We ran RPBE on isolated Cu_ad on Co(0001) (biaxial tension, ε = 1.5%) and found that its shortest distance to an Co atom at the most stable adsorption site is 2.44 Å, its vertical distance above the outermost atom of the clean surface, at the minimum-energy site is 1.93 Å, its Bader charge at the lowest-energy site is -0.02 e, its adatom spin moment magnitude (Hirshfeld) at the preferred adsorption site is 0.09 μB and its energy cost of moving from the fcc to the hcp hollow is -0.023 eV.